When the (11-20) facet of InBiSe2 (space group #160) (8.4 Å film) is calculated with HSE06 hybrid DFT, the ionization potential is 5.0 eV.

We ran HSE06+D3(BJ) on an ultrathin sheet of HfSeTe (space group #8) (1 layer) (remark: doubtful: this k-mesh is coarse for a metal) and found that its ionization potential is 5.1 eV.